Computed values

formula  system  functional  remark  result
a free-standing (111) film of 8 cation layers cut from monoclinic (P21/c) Hf0.5Zr0.5O2  Hf and Zr in alternate planes, with 4 × (O replaced by 2 F) on each face per 49 Å² cell  r²SCAN+rVV10  not checked against measurements; the k-mesh can miss a band edge  ionisation energy I measured to the upper of the slab's two vacuum levels 9.90 eV; ionization energy (IE) on the side with the lower vacuum energy 9.88 eV; electron affinity referenced to the higher of the slab's two vacuum levels 5.57 eV; electron affinity (E_vac − EC), lower-E_vac surface 5.55 eV; computed E_gap (counting any surface states) 4.33 eV
a free-standing (112) film of 8 cation layers cut from tetragonal (P42/nmc) HfO2  indexed on a 3.6 × 3.6 × 5.2 Å cell, at +1.5% biaxial strain, bare  r²SCAN+rVV10  the same calculation in HSE06 missed its lab check; it may have no barrier to the lower form; only metastable; the k-mesh can miss a band edge  ionisation potential from the bulk valence band maximum at the higher-vacuum-level face 7.11 eV; ionization energy from the bulk VBM at the surface with the lower vacuum level 6.31 eV
substrate-free ZrO2 film 8 cation layers thick, cut parallel to the (100) plane of the tetragonal P42/nmc crystal  indexed on a 3.6 × 3.6 × 5.2 Å cell, with 1 × (O replaced by 2 Cl) on each face per 37 Å² cell  r²SCAN+rVV10  not checked against measurements; the k-mesh can miss a band edge  ionization energy averaged over both surfaces 8.25 eV; average electron affinity (EA) of the top and bottom surfaces 4.35 eV; computed E_gap (counting any surface states) 3.89 eV